Simulation summary

| Compound | Case | Method | Remark | Forward barrier from the adsorbed state [eV] | Barrier height relative to the separated reactants [eV] | Transition-state energy relative to the adsorbed products [eV] |
|---|---|---|---|---|---|---|
| hydroxylated α-cristobalite SiO2(101) (4.9 OH/nm², single silanols) | etch step (*O)3SiF + HF(g) + H2O(g) → (*O)2SiF2 + *OH + H2O(g) (HF breaking the Si-O back bond, with H2O as the proton's relay; biaxially strained by +2%), 1.70 nm² cell | HSE06-D3(BJ)//r2SCAN+rVV10 | r2SCAN+rVV10 missed its lab check on barriers; a higher saddle may lie on the way; a lower path may exist | 1.32 | 0.03 | 0.58 |